First-principles data

[r²SCAN] LiGd2Al in Fm-3m: formation energy = -0.22 eV per atom